Calculated properties

r2SCAN predicts that the (01-12) face of rhombohedral Cu₁₇Sn₂ intermetallic (R-3m) has a surface energy per unit area of 1.32 J m-2.

r2SCAN gives the (101) face of tetragonal NaSmO₂ (sodium samarium oxide) (I4₁/amd) a surface energy per unit area of 0.82 J m-2.